DFT results

According to DFT (r2SCAN), PtGeO₄ (Cmmm) has an energy of formation of -1.18 eV/atom. At the r2SCAN+rVV10 level, OsOF₄ (P2₁2₁2₁) shows an energy of formation of -1.72 eV/atom. At the DFT (r2SCAN) level, SmIr₂B₂ (Fddd) shows an energy of formation of -0.85 eV/atom. At the DFT (r2SCAN) level, CaMg₃Cu₈ (R3m) shows an energy of formation of -0.12 eV/atom. According to DFT (r2SCAN), Zr₂Ru₅ZnB₂ (P4/mbm) has an energy of formation of -0.57 eV/atom. At the DFT (r2SCAN) level, Ti₄VB₆ (Cmmm) shows an energy of formation of -0.88 eV/atom. At the DFT (r2SCAN) level, La₁₂Ni₅Ga (Immm) shows an energy of formation of -0.25 eV/atom. At the r2SCAN+U level, ZnNiGe₂O₆ (P2₁/c) shows an energy of formation of -1.74 eV/atom. At the DFT (r2SCAN) level, Li₁₇Ag₃Sn₆ (P31m) shows an energy of formation of -0.38 eV/atom. According to r2SCAN+U, Cu₂V₂O₇ (C2/m) has an energy of formation of -1.78 eV/atom. At the DFT (r2SCAN) level, PtAu₈ (I4/mmm) shows an energy of formation of 0.01 eV/atom. According to r2SCAN+U+rVV10, KAg2MnBr6 (P1) has an energy of formation of -0.92 eV/atom. According to DFT (r2SCAN), FeNiSi (P63/mmc) has an energy of formation of -0.34 eV/atom. At the DFT (r2SCAN) level, Ca2Cu3GaAl4 (P-4m2) shows an energy of formation of -0.31 eV/atom. According to DFT (r2SCAN), Ga₂(HPO₃)₃·4H₂O (P2₁) has an energy of formation of -1.52 eV/atom. According to DFT (r2SCAN), La₂Rh₃Al₉ (Cmcm) has an energy of formation of -0.83 eV/atom. At the DFT (r2SCAN) level, La₂RhIr (Amm2) shows an energy of formation of -0.76 eV/atom. According to DFT (r2SCAN), CaPdAuGa₂ (I4̄m2) has an energy of formation of -0.66 eV/atom. According to DFT (r2SCAN), HoAgSe₂ (I4₁md) has an energy of formation of -1.40 eV/atom. At the DFT (r2SCAN) level, CeIn₃S₆ (P2₁/m) shows an energy of formation of -1.16 eV/atom. At the DFT (r2SCAN) level, Y₂AgGa₃ (P3m1) shows an energy of formation of -0.65 eV/atom. At the r2SCAN+rVV10 level, Rb₂AuH (Cmcm) shows an energy of formation of -0.24 eV/atom. At the DFT (r2SCAN) level, Ag₆TeS₂ (C2/c) shows an energy of formation of -0.09 eV/atom. At the DFT (r2SCAN) level, MgAg₂In₂ (Pmmn) shows an energy of formation of -0.13 eV/atom. At the DFT (r2SCAN) level, LaCrPuO₆ (P3̄1c) shows an energy of formation of -2.93 eV/atom. According to DFT (r2SCAN), YbF₂ (P4₂/mnm) has an energy of formation of -3.92 eV/atom. In the lab, YbF2 (Fm-3m) shows a formation enthalpy of -1184 kJ/mol (298 K). According to DFT (r2SCAN), Mn (Im3̄m) has an energy of formation of 0.00 eV/atom. In experiments on Mn (β, P4332), the formation enthalpy is 2 kJ/mol, or 0.021 eV/atom (298 K). At the DFT (r2SCAN) level, RbLiY₂O₄ (Cmcm) shows an energy of formation of -3.07 eV/atom. According to r2SCAN+rVV10, Li₂HgGeSe₄ (I4̄2m) has an energy of formation of -0.74 eV/atom. According to r2SCAN+rVV10, CsRb₂AlS₃ (C2/m) has an energy of formation of -1.50 eV/atom. According to DFT (r2SCAN), CaIr5P2 (Immm) has an energy of formation of -0.59 eV/atom. According to DFT (r2SCAN), La₃AgSi₂ (Pnma) has an energy of formation of -0.62 eV/atom.